Simulation summary

aqueous cleavage of the Zn-O bond of Zn(OH)(H2O)2-OZn(OH)(H2O)2 (a cluster model of an oxide of In, Ga, Zn or Sn, such as IGZO or ITO) by two HF, 1 M pre-complexed etchant, +3 explicit H2O, new metal-ligand bond forms first by r2SCAN-D4/SMD//B3LYP-D4 (remark: this method missed its lab check; the change with temperature is unreliable; the metal has fewer neighbors than in many solids, so may react far more easily than its film; the metal may hold too few waters; ωB97M-V's barriers on metals are below measured ones; forms with a further bridge, which can be much lower, were left out) → log10 of the Eyring rate constant per bond (s⁻¹) at 80 °C and 1 M preassociated etchant 7.3
β-gallium(III) oxide, Li_Ga–Ti_Ga center, charge +2, spin 3/2, on the Ga site with 4 O at a mean 1.84 Å and the Ga site with 6 O at a mean 2.00 Å, about Cs symmetry, nucleus: O with 1 Li at 1.89 Å and 2 Ga at 1.89 to 2.01 Å, 2.99 Å from the atom with the most spin, mean of 2 alike by HSE (remark: the ground state is unsure) → smallest-magnitude principal value of the ¹⁷O hyperfine tensor 21.0 MHz, principal component of A(¹⁷O) with the second-largest magnitude 21.4 MHz, largest-magnitude principal value of the ¹⁷O hyperfine tensor -103 MHz, core contribution to the ¹⁷O Fermi contact term 35.6 MHz
amorphous In-Ga-Zn oxide (In:Ga:Zn = 1:2:1), Ga atom (neighbours O at 1.90, 1.92, 2.06 and 2.12 Å; H at 1.60 Å; nearest metal Zn at 2.86 Å; 1.6 Å from the defect) at interstitial H (charge -1; as H on metal; nearest metals Ga at 1.6 Å, In at 2.1 Å, Zn at 2.9 Å, Zn at 3.4 Å and Zn at 3.4 Å) by HSE06 on r2SCAN geometries (remark: such values missed their lab check; a learned potential made the glass; usually not the lowest form at this charge; includes a lasting rearrangement of the glass) → C_Q(⁷¹Ga) 22.5 MHz, asymmetry parameter of the nuclear quadrupole interaction 0.82
COOH adsorbed on Ru(0001) precovered with 1.3 dmpd per nm², 1.59 nm² cell, dmpd: 2,4-dimethylpentadienyl by RPBE//rev-vdW-DF2 (remark: the same calculation in rev-vdW-DF2 missed its lab check on clean surfaces; the clean surface's cell may differ in width) → ΔE_ads relative to the clean surface (positive = weaker adsorption) -0.01 eV
aqueous oxidation of the Si-Si bond of SiH(OH)-SiH2 in the ring SiH(OH)(SiH2)5 (a cluster model of amorphous silicon) by HO2⁻, stepwise oxidative pathway, 1 M etchant, 3 added explicit waters by ωB97M-V/SMD//B3LYP-D4 (remark: this method missed its lab check) → Gibbs free energy barrier at 25 °C (largest rise from the reactants or any preceding minimum) 31.0 kJ/mol, common logarithm of the transition-state theory (TST) rate per bond per second in 1 molar etchant at 25 °C 7.4, log_10 of the second-order transition-state theory rate constant per bond in M⁻¹ s⁻¹ (25 °C, dilute limit) 9.4
diamond-cubic germanium, Cr_Ge, at the measured lattice, charge -1, spin 3/2, about C3v symmetry, nucleus: Ge with 4 Ge at 2.43 to 2.46 Å, 3.96 Å from the atom with the most spin, mean of 3 alike by PBEsol on HSE06 geometries (remark: may be spin-contaminated; sensitive to the k-mesh; rough, as it's sensitive to the k-mesh; the isotropic part lacks core polarization) → isotropic ⁷³Ge hyperfine constant -2.86 MHz, ⁷³Ge axial hyperfine parameter b (defined by A∥ = a + 2b) 0.08 MHz
surface step HI* + O* → OH* + I* over Si-terminated Mo5Si3(110) by harmonic transition-state theory on RPBE//rev-vdW-DF2 → log10 of the forward rate constant in s⁻¹ at 200 °C, per site at unit coverages 9.8, log10 of the forward rate constant in s⁻¹ at 300 °C, per site at unit coverages 10.3, log10 of the forward rate constant in s⁻¹ at 400 °C, per site at unit coverages 10.7, log10 k_b (s⁻¹ per site, unit coverages) at 300 °C -0.8
hydroxylated monoclinic HfO2(-111), with 2.3 terminal OH and 2.3 bridging OH per nm², reaction O-H* + Mn(iPr-amd)2 → O-Mn(iPr-amd)* + HiPr-amd (first ligand exchange; iPr-amd = N,N'-diisopropylacetamidinato), 1.31 nm² cell by RPBE//r2SCAN+rVV10 (remark: r2SCAN+rVV10 missed its lab check on barriers; a barrierless path may exist; crowded by its periodic images) → activation energy with respect to the adsorbed reactant -0.08 eV, relative energy of the transition state (zero = separated reactants) 1.61 eV, energy barrier of the reverse surface reaction, from adsorbed products 0.22 eV
non-polar Pbcn phase of HfO2 with 3.12% of the cations replaced by Sr and 3.12% by W, relaxed lattice parameters and positions (zero stress), one Hf30SrWO64 SQS, no configurational averaging by r2SCAN+rVV10 → effective CN of O 2.8, average bond length of O 2.072 angstrom
Al2SSe2 quintuple layer of α-In2Se3 type (Se-Al-Se-Al-S from the top), polar form = fourfold metal below, reversed form = fourfold metal above, evaluated at the polar form's lattice by DFT-LDA (remark: not checked against measurements) → valence band maximum with respect to the top-surface vacuum level -4.948 eV, E_CBM w.r.t. the vacuum above the top surface -3.245 eV
the aqueous cleavage of the Si-O bond of Si(C2H5)(OH)2-OSiH3 (a cluster model of a low-k film or a silane's monolayer) by H3PO4, 3 further explicit waters, etchant at 1 mol/L, associative path by ωB97M-V/C-PCM//B3LYP-D4 (remark: this method missed its lab check) → Gibbs free energy change from the separated reactants to the product complex at 25 °C 26.1 kJ/mol
hydroxylated m-ZrO2(-111) slab with 4.5 bridge-bonded OH per nm² of surface, surface Zr atom (bonded to 6 O, and to F of the adsorbate; 1.5 Å below the adsorbate-free surface's top heavy atom) beside intact adsorbed ClF3, surface coverage 0.75 nm⁻² by HSE06 ΔSCF on r2SCAN+rVV10 geometries (remark: its lab check passed, but had no case like this; at best metastable, as a reacted form is lower; less sure for a transition metal in a compound) → XPS chemical shift of Zr 3d5/2 from the substrate component -0.05 eV
the gas-phase protolysis Sc(MeCp)3 + N2H4 → Sc(NH2NH)(MeCp)2 + MeCpH, MeCpH: 1-methylcyclopentadiene by PW6B95-D3(BJ)//ωB97X-D3(BJ) (remark: the same calculation in ωB97M-V missed its lab check on activation energies) → enthalpy barrier at 298 K with respect to the free reactants on the singlet potential energy surface 24.2 kJ/mol
the reaction HfCl4* + SiCl3* → HfCl3* + SiCl4* on Si-terminated HfSi(210) (axes b < c < a) by rev-vdW-DF2 (remark: further bonds break past the saddle) → Hf-Cl bond length in the transition state (breaking bond) 2.83 angstrom, transition-state Cl–Si distance for the bond being formed 2.61 angstrom, imaginary frequency of the transition state (magnitude, rigid slab) 99 cm-1, net charge on the adsorbate at the saddle point (Bader partitioning) -1.45 e, ZPE difference between transition state and initial state -0.01 eV
Mg adatom at a close-packed Cu(100) step by transition-state theory on PBEsol with r2SCAN+rVV10's prefactor (remark: the same calculation in r2SCAN+rVV10 missed its lab check on barriers; the prefactor is assumed, and may be tenfold off) → step-down rate per path via exchange with a step-edge atom at 25 °C 43 s⁻¹, step-down rate per path via exchange with a step-edge atom at 100 °C 6900 s⁻¹, step-down rate per path via exchange with a step-edge atom at 250 °C 2.3e+06 s⁻¹, step-down rate per path via exchange with a step-edge atom at 400 °C 5.7e+07 s⁻¹
Mn occupying Si sites at the coincidence-lattice interface of B20-structured CoSi(001) against Ti-terminated TiN(111), interfacial solute density of one atom per 1.15 nm², 6:15 surface cells in coincidence at 0°, TiN side strained by 1.5% and -2.4% by r²SCAN (remark: not checked against measurements; an idealized interface, with no sites tried inside the TiN; r2SCAN probably overstates its magnetism; the host has moments that may be an artifact; the interface was relaxed in a higher electronic state; the conductor would break within itself first) → FS segregation energy on the TiN side of the fracture with respect to substitutional solute in bulk CoSi (negative favors segregation) 1.58 eV